Calculated properties

Crystal & Case & Functional & Distance from the Sn atom to its nearest neighbour, Zn (charge +1) [Å] & Displacement of the Sn atom from the lattice site (charge +1) [Å] & Distance from the Sn atom to its nearest neighbour, Zn (charge 0) [Å] & Displacement of the Sn atom from the lattice site (charge 0) [Å] & Distance from the Sn atom to its nearest neighbour, Zn (charge -1) [Å] & Displacement of the Sn atom from the lattice site (charge -1) [Å] \\
\hline
cubic ZnTe & Sn atom occupying a Te lattice site ($\mathrm{Sn_{Te}}$) & HSE & 2.59 & 0.41 & 2.57 & 0.07 & 2.52 & 0.06 \\